Calculated properties

crystal  space group  system  method  result
Ga4N3As  P3m1  uniaxially strained by -1.5% along [1-100]  DFT (LDA)  cell length a 3.271 Å; lattice constant c 11.35 Å; ρ 6.194 g cm⁻³; average distance from each atom to its closest neighbor 1.992 Å; shortest As nearest-neighbour distance 2.310 Å; d_max from As to its first coordination shell 2.464 Å
Al8P3As5  Amm2  -  PET-OMat-S (machine-learned potential)  bulk modulus B 72 GPa